Compound; Symmetry; Case; Theory; Average nearest-neighbor outward relaxation at the defect site [Å]; Largest displacement magnitude among host-lattice atoms [Å]
Ca2SnPCl3; P4/mmm; neutral Cl vacancy (next to 2 Ca and 2 Sn), 28-atom cell; GGA-PBE; -0.329; 0.768
TaW5Mo2; Pm; neutral W vacancy (next to 2 Mo, 2 Ta and 4 W), 32-atom cell; r²SCAN; -0.031; 0.091
β-MgCl2; P-3m1, trigonal; neutral vacancy on the Mg sublattice (V_Mg), 27 atoms/cell; PBE+D3(BJ); 0.061; 0.063
SiGe5N8; I-4, tetragonal; neutral vacancy on the Ge sublattice (V_Ge) (site 1 of 2), 28 atoms/cell; GGA-PBEsol; 0.015; 0.136
LiYCu4; F-43m; neutral Y vacancy, 24-atom cell; GGA-PBEsol; -0.088; 0.390
6H-SiC; P63mc; neutral C-on-Si antisite (site 1 of 3), 48-atom cell; GGA-PBEsol; -0.194; 0.227
HfZrSi2O8; I-4m2, tetragonal; neutral Zr antisite on the Si site (Zr_Si) (site 2 of 2), 36 atoms/cell; GGA-PBE; 0.243; 0.267
InGaSb2; Cm, monoclinic; neutral vacancy on the Sb sublattice (V_Sb) (next to 4 In and 2 Sb), 32 atoms/cell; GGA-PBEsol; -0.418; 1.408
CdHg2SeTe2; P3m1; neutral Te-on-Se antisite, 24-atom cell; r²SCAN; 0.120; 0.137
Ga3As2P; I-4m2, tetragonal; neutral As antisite on the P site (As_P), 30 atoms/cell; r²SCAN; 0.064; 0.064
Ge3Si3N8; C2; neutral Ge vacancy (site 2 of 2), 28-atom cell; GGA-PBEsol; 0.000; 0.093
ThGeSe; I4/mmm, tetragonal; neutral vacancy on the Th sublattice (V_Th), 30 atoms/cell; r²SCAN; 0.033; 0.127
FePt2Ni; P4/mmm; neutral Pt-on-Fe antisite, 32-atom cell; GGA-PBEsol; 0.043; 0.060
NaKCl2; P4/mmm, tetragonal; neutral vacancy on the Na sublattice (V_Na), 32 atoms/cell; r²SCAN; 0.305; 0.347
In4Ga2P3As3; P1, triclinic; neutral vacancy on the In sublattice (V_In) (site 1 of 4), 24 atoms/cell; r²SCAN; -0.125; 0.472
SrIr2; Fd-3m, cubic; neutral vacancy on the Ir sublattice (V_Ir), 24 atoms/cell; r²SCAN; 0.094; 0.156
In3Ga3P2Sb4; P2, monoclinic; neutral vacancy on the P sublattice (V_P) (site 2 of 2), 24 atoms/cell; GGA-PBE; 0.151; 0.760
Mg3Zn5S8; Pm; neutral Mg vacancy (site 3 of 3), 32-atom cell; r²SCAN; 0.064; 0.191
MgGa2GeN4; I-4, tetragonal; neutral Ge antisite on the Ga site (Ge_Ga) (site 1 of 2), 40 atoms/cell; GGA-PBEsol; -0.057; 0.057
GaAl5P2As4; Cm, monoclinic; neutral vacancy on the Al sublattice (V_Al) (site 2 of 3), 36 atoms/cell; GGA-PBE; -0.057; 0.235
Lu2Pd2Pb; P4/mbm; neutral Pd vacancy, 30-atom cell; r²SCAN; -0.027; 0.129
Cd3Hg2Se2Te3; Cm, monoclinic; neutral Te antisite on the Se site (Te_Se) (next to 4 Cd), 30 atoms/cell; GGA-PBEsol; 0.133; 0.153
Ga3AlN4; P3m1, trigonal; neutral Ga antisite on the Al site (Ga_Al), 32 atoms/cell; GGA-PBE; 0.050; 0.060
Mo2Ta2CN3; P3m1, trigonal; neutral vacancy on the Ta sublattice (V_Ta) (next to 6 N), 32 atoms/cell; GGA-PBE; 0.083; 0.182